Simulation summary

Crystal	Symmetry	Functional	Average DOS within approximately ±0.2 eV of the Fermi level [states/eV per atom]
In₂Hf₂N	R-3m, #166	r2SCAN+D3(BJ)-ATM	0.356